Calculated properties

Q: What does scalar-relativistic r2SCAN give for an isolated pair of neutral P and W atoms (lowest electronic state found, spin-unrestricted)?
A: The difference between the numbers of majority- and minority-spin electrons at 0.25 Å is 1, the difference between the numbers of majority- and minority-spin electrons at 0.3 Å is 1, the difference between the numbers of majority- and minority-spin electrons at 0.35 Å is 1, the difference between the numbers of majority- and minority-spin electrons at 0.4 Å is 1, the difference between the numbers of majority- and minority-spin electrons at 0.45 Å is 1 and the difference between the numbers of majority- and minority-spin electrons at 0.5 Å is 1.

Q: What does HSE06 give for B on Si's site in Si2CN4 [Aea2] (remark: a further charge may be stable; not checked against measurements)?
A: The highest stable charge state is 0.00 e and the lowest thermodynamically stable charge state is -1 e.

Q: What does RPBE//rev-vdW-DF2 give for AlHF(a) → AlH(a) + F(a) on RhAl(110)-Al/Rh (remark: this method puts whole depositions too far uphill; a bond is so stretched that an adsorbate may be little more than its pieces)?
A: The energy change of the surface reaction, each species adsorbed on its own is 1.32 eV.

Task: estimate the r2SCAN result for an O vacancy near the interface of HfO2/SiO2 on Si0.5Ge0.5(001) strained to Si (0.3 Å into the Si0.5Ge0.5 from interface 1, the upper (001) face of Si0.5Ge0.5 against SiO2, total charge 0, reaction: Si-Si + H2 → Si-H + H-Si) (remark: one path at one site in one model; only H's modes are counted; not checked against measurements).
Answer: ΔZPE of the forward barrier for H -0.042 eV, ZPE correction to the forward barrier (D) -0.029 eV, zero-point vibrational energy correction to the reverse activation barrier, ordinary hydrogen (¹H) -0.096 eV, zero-point correction to the reverse barrier with deuterium -0.068 eV, reaction ZPE change, products minus reactants, with ¹H 0.055 eV and zero-point energy correction to the reaction energy, with deuterium 0.039 eV

Q: What does transition-state theory on ωB97M-V//r2SCAN+rVV10 give for the reaction O-[C3H7Cl2Si]* + MoO2Cl2 → O-MoOCl2(O[C3H7Cl2Si])* at a full inhibitor layer of trichloro(propyl)silane (bound by Si(nPr)Cl3 + H* → SiC3H7Cl2* + HCl; 2.7 per nm²), less one molecule per cell, on amorphous Al2O3 with 7.2 OH per nm² (1.11 nm² cell, gas at 10 Pa) (remark: not checked against measurements; from a constrained structure, not a true saddle; one patch of a glass that a learned potential made; the slab has a lower form; with estimated vibrations)?
A: The log k (base 10, k in s⁻¹) for the surface reaction from the adsorbed state at 400 °C is 5.2.

Q: What does B2GP-PLYP-D3(BJ)//ωB97X-D3(BJ) give for the gas-phase dissociative ionization e⁻ + ZnEt2(py) → ZnEt(py) + C2H5⁺ + 2 e⁻ (py: pyridine) (remark: not checked against measurements)?
A: The minimum energy thermochemically required for the reaction at 0 K is 10.85 eV.

Task: estimate the PBE0-D3(BJ)//ωB97X-D3(BJ) result for the gas-phase ion-pair process e⁻ + Rh(O₂CH)₂ → Rh(O₂CH)⁺ + O₂CH⁻ + e⁻ (remark: not checked against measurements).
Answer: minimum energy thermochemically required for the reaction at 0 K 8.85 eV

Task: estimate the PBE0-D3(BJ)/SMD//B3LYP-D4 result for aqueous-phase rupture of the Si–O linkage by the HF₂⁻ ion in a silylated oxide or low-permittivity film modeled as the cluster SiF₃-OSi(CH₃)₃ (3 extra explicit H2O, [etchant] = 1 M, associative alternative to the lowest pathway found) (remark: this method missed its lab check; rough, as a constrained structure stands in for a saddle).
Answer: Gibbs free energy of activation ΔG‡ at 25 °C for the greatest climb from the reactants or any previously reached minimum 34.3 kJ mol⁻¹

Task: estimate the PBEsol result for Sn on B's site in zinc-blende BP [F-43m] (charge +1) (remark: from a small supercell, whose images affect the defect strongly).
Answer: on-site IFC of Sn (isotropic) 21.6 eV/Å²

Q: What does RPBE ΔSCF on r2SCAN+rVV10 geometries give for a surface Co atom (bonded to H and 7 Si; 0.6 Å below the adsorbate-free surface's top heavy atom) beside reacted SiH(NMe2)3 (split into C6H18N3Si (on Co and Si) and H (on Co)) on bare CoSi2(111), ending in a Si-Co-Si trilayer (coverage 0.91 per nm²) (remark: its lab check passed, but had no case like this; other products may be lower)?
A: The ΔBE(Co 2p3/2) vs. the substrate peak is -0.01 eV.

Task: estimate the ωB97X-D3(BJ) result for the product complex of the gas-phase reaction Si(CH3)3(N(CH3)2) + Si(OCH3)(OSiH3)3 → Si(CH3)3(OCH3) + Si(OSiH3)3(N(CH3)2) (singlet; second reactant: a molecular model of a methoxy group; surface modeled: silica).
Answer: S − S(separated reactants) at 298 K and 1 bar -212.1 J/(mol K) and sum of Hirshfeld charges on the atoms of the first reactant 0.12 e

Q: What does r2SCAN give for an O atom (bonded to 1 In and 3 Zn; 2.92 Å from the defect) at an O vacancy (charge 0; the missing O was bonded to 4 Zn; nearest metals Zn at 1.5 Å, Zn at 1.8 Å, Zn at 1.9 Å, Zn at 3.2 Å and Zn at 3.3 Å) in amorphous In-Ga-Zn oxide (In:Ga:Zn = 1:1:4) (remark: not checked against measurements; a learned potential made the glass; with the core hole its sign may differ)?
A: The O 1s XPS binding energy shift (initial-state approximation) referenced to the mean of all O sites in the defect-free film is -0.42 eV and the initial-state chemical shift of the O 1s XPS binding energy from the same atom's defect-free value is -0.19 eV.

Q: What does LAK on r2SCAN geometries give for an H atom (of a hydroxyl; nearest O at 0.986 and 1.85 Å; its O has Zn at 2.04 Å (which has 5 O), Ga at 2.17 Å (6 O), In at 2.32 Å (6 O)) at interstitial H (charge +1; as a hydroxyl; nearest metals Zn at 2.2 Å, In at 2.6 Å, Ga at 2.7 Å, In at 2.8 Å and Ga at 2.9 Å) in amorphous InGaZnO₄ (remark: such values missed their lab check, which had only other elements; a learned potential made the glass)?
A: The ²H quadrupolar coupling constant (C_Q) is 0.228 MHz and the ηQ is 0.08.

Task: estimate the RPBE//rev-vdW-DF2 result for the reaction CH3OH* → CH2OH* + H* on Mo(110) precovered with 2.3 (Cp) per nm² (1.75 nm² cell) (remark: the clean surface's cell may differ in width).
Answer: ΔΔE_TS (covered − clean, each vs. gas phase) 0.43 eV

Task: estimate the PBE0-D3(BJ)/SMD//B3LYP-D4 with 12 explicit outer waters result for the conversion of [SiO₂(OH)₂]²⁻ and C₂H₄O₃ to [SiO(C₂H₂O₃)(OH)₂]²⁻ and H₂O in the aqueous phase (ligand, in any protonation state: glycolate) (remark: not checked against measurements, and ωB97M-V/SMD's mean absolute error on binding constants is 1.8 log units).
Answer: log10 equilibrium constant (25 °C) 6.5

Q: What does r2SCAN give for an O atom (bonded to 2 In and 2 Ga; 3.91 Å from the defect) at an O vacancy holding one H (charge -1; as H on metal; the missing O was bonded to 1 In, 1 Ga and 1 Zn; nearest metals Zn at 1.5 Å, Ga at 1.6 Å, In at 2.4 Å, Ga at 3.1 Å and Zn at 3.3 Å) in amorphous oxide with a metal composition of In:Ga:Zn = 1:3:2 (remark: such values missed their lab check; a learned potential made the glass; the structure isn't a minimum in HSE06; metals trap two of the electrons, and in HSE06 such forms are almost never as stable as charge +1)?
A: The ¹⁷O C_Q is 3.69 MHz and the ηQ is 0.79.

Q: What does ωB97M-V//r2SCAN+rVV10 give for SiCl4 adsorbed on Si(110), with one H on each top Si atom (1.25 nm² cell) (remark: not checked against measurements)?
A: The ΔE_ads for the molecularly adsorbed state (negative = stable) is -0.37 eV.

Task: estimate the PBEsol on rescaled r2SCAN geometries result for one S atom captured by the Ti monovacancy in TiSi₂ [Fddd] (4 Ti and 6 Si around S, one Si hop giving V_Si + Si_Ti, vacancy E_f included, relative to S in S₂(g) and removed Ti in its elemental phase) (remark: not checked against measurements).
Answer: solution energy E_sol excluding zero-point energy 2.98 eV and E_sol incl. r2SCAN ZPE 3.00 eV

Q: What does LAK on r2SCAN geometries give for a Ga atom (bonded to 4 O; 3.60 Å from the defect) at an O vacancy holding one H (charge +1; as H on metal; the missing O was bonded to 1 In and 3 Zn; nearest metals Zn at 1.8 Å, In at 2.1 Å, Zn at 2.3 Å, Zn at 2.5 Å and Zn at 3.6 Å) in amorphous oxide with a metal composition of In:Ga:Zn = 1:1:2 (remark: such values missed their lab check; a learned potential made the glass; the sign means little, as η is near 1)?
A: The ⁷¹Ga quadrupolar coupling constant C_Q is 17.4 MHz.

Q: What does PBE0-D3(BJ)//ωB97X-D3(BJ) give for bond scission in a free Si(GeH₃)Cl₃ molecule to form SiCl₃ and GeH₃ (remark: not checked against measurements)?
A: The 0 K bond dissociation energy is 3.08 eV.

Q: What does LDA give for rutile TiO2 ((001) film at +3% biaxial strain, space group I-4, the ideal rutile cell's axes a ≤ b, single domain at 0 K and fixed strain) (remark: the same calculation in r2SCAN+rVV10 missed its lab check; undoped rutile TiO2 comes out much too soft)?
A: The out-of-plane dielectric constant between fields of ±1 MV/cm is 336, the field-induced polarization perpendicular to the film at 1 MV/cm is 29.63 μC cm⁻² and the electrostatic energy density stored at 1 MV/cm along the film normal is 17.10 J/cm³.

Task: estimate the PBEsol result for diffusion of the Ni vacancy in bulk NiSi2 (remark: the same calculation in r2SCAN missed its lab check).
Answer: migration energy barrier 2.14 eV

Q: What does r2SCAN+rVV10 give for GaN(0001) with a mixed termination of 75% Ga–OH and 25% Ga–H₂O, after Cl replaces 5.7 × 10¹⁴ OH per cm² (1.05 nm² surface cell) (remark: a rebuilt layer, which a real surface needn't reach; the polar slab has an unscreened field; the starting surface has a lower form)?
A: The average Bader atomic charge before the modification, for lifted surface Ga bonded to 1 of the added Cl is 1.74 e and the mean q_Bader(Ga) after modification, lifted surface Ga bonded to 1 added Cl atoms is 1.90 e.

Task: estimate the r2SCAN+rVV10//rev-vdW-DF2 result for the CH₃CCH adsorbate on Ni(111) (remark: the same calculation in rev-vdW-DF2 missed its lab check on binding energies).
Answer: harmonic free energy of adsorption at 10 Pa and 200 °C -1.58 eV, harmonic free energy of adsorption at 10 Pa and 300 °C -1.32 eV and harmonic free energy of adsorption at 10 Pa and 400 °C -1.06 eV

Task: estimate the transition-state theory on optB88-vdW//r2SCAN+rVV10 result for bis(ethylcyclopentadienyl)ruthenium adsorbed on a full inhibitor layer of (dimethylamino)trimethylsilane (bound by SiMe3(NMe2) + H* → SiC3H9* + C2H7N; 2.5 per nm²) on (101) face of α-cristobalite (SiO₂) bearing 4.9 single silanol groups per square nanometer (1.63 nm² supercell) (remark: not checked against measurements; with estimated vibrations).
Answer: log10 of the rate coefficient for molecular desorption in s⁻¹ at 150 °C 9.6, log10 of the rate coefficient for molecular desorption in s⁻¹ at 250 °C 11.3 and log10 of the rate coefficient for molecular desorption in s⁻¹ at 350 °C 12.4

Q: What does scalar-relativistic LDA give for an isolated Ni⁰–Kr⁰ atom pair (lowest electronic state found, head-on collision, vs. center-of-mass energy) (remark: not checked against measurements)?
A: The minimum internuclear distance at a collision energy of 1000 eV is 0.581 Å and the minimum internuclear distance at a collision energy of 3000 eV is 0.4036 Å.

Task: estimate the PBEsol result for F at the Ru(0001)/TiN(111) coincidence interface with Ti-terminated TiN (area per solute 1.01 nm², supercell with 16:13 surface cells, rotation angle 13.9°, in-plane strains in TiN of 0.3% and 0.3%) (remark: the same calculation in r2SCAN missed its lab check; an idealized interface, with no sites tried inside the TiN; the conductor would break within itself first).
Answer: Rice-Wang change in work of separation per solute atom, solute on the TiN fracture surface (negative if embrittling) -3.86 eV

Task: estimate the LAK on r2SCAN geometries result for an O atom (bonded to 4 In; 3.11 Å from the defect) at an O vacancy (charge 0; the missing O was bonded to 3 In; nearest metals In at 1.9 Å, In at 2.4 Å, In at 3.1 Å, In at 3.7 Å and In at 3.8 Å) in amorphous In2O3 (remark: such values missed their lab check; a learned potential made the glass; the structure isn't a minimum in HSE06; it may ionize in a larger cell; includes a lasting rearrangement of the glass).
Answer: ¹⁷O C_Q 1.93 MHz

Task: estimate the RPBE//r2SCAN+rVV10 result for the reaction SiH4(g) → SiH3* + H* (dissociative adsorption) at the two atoms of one dimer (bare Si and bare Si) on clean Si(001)-(2×1) with a subsurface As atom under the reaction site (2.36 nm² surface cell) (remark: r2SCAN+rVV10 missed its lab check on barriers; its electronic state is in doubt).
Answer: energy barrier measured from the adsorbed state 0.21 eV, ETS relative to separated reactants 0.42 eV, energy barrier of the reverse step 1.91 eV and Ea,overall (largest energy increase from any state to a later one) 0.42 eV

Task: estimate the LDA result for t-HfO₂:Er (P42/nmc) with 12.5% Er on the cation sublattice and 3.12% charge-compensating V_O on the O sublattice (unstressed, disorder represented by a single Hf₂₈Er₄O₆₂ quasirandom cell) (remark: not checked against measurements; the tetragonal cell is distorted, and is tetragonal only on average).
Answer: pseudocubic lattice parameter, shortest axis 5.050 Å, bpc (apc ≤ bpc ≤ cpc) 5.051 Å and longest edge of the pseudocubic cell 5.067 Å

Q: What does HSE06 on r2SCAN+rVV10 geometries give for Hf₀.₅Zr₀.₅O₂ in the polar orthorhombic Pca2_1 structure with Al replacing 6.25% and Ce replacing 3.12% of the cations, charge-balanced by vacancies on 1.56% of the O sites (unstressed, disorder represented by a single Zr₁₅Hf₁₄Al₂CeO₆₃ quasirandom cell) (remark: not checked against measurements)?
A: The calculated energy gap (counting any defect levels) is 3.48 eV.

Q: What does LAK + defect scattering theory give for S in an interstitial position (Sᵢ) in MoSi₂ [I4/mmm] (remark: not checked against measurements; only the initial slope, as a whole at.% may add far less; may not be converged with the cell's size; a host atom left its site as it relaxed)?
A: The isotropic average of the dilute-limit defect resistivity per at.% is 364 μΩ cm per at.%.